When Cs2RbTlCl4 in I4/mmm is calculated with LDA (remark: doubtful: it includes the strain energy of another functional's geometry), the energy of mixing ΔE_mix (reference states: Rb3TlCl4 and Cs3TlCl4, both in space group I4/mmm) is 6.312 meV/atom.